Simulation summary

At the DFT (PBEsol) level, a neutral Pt-on-W antisite defect in intermetallic Nb₆WPt (space group I4/mmm) (relative to the pure elements, supercell of 32 atoms) shows a formation energy of -1.08 eV.